Formula  Symmetry  Functional  Lattice parameter a [angstrom]  c [angstrom]  measured
KBO2  R-3c  HSEsol  12.658  7.241  a = 12.77, c = 7.35 Å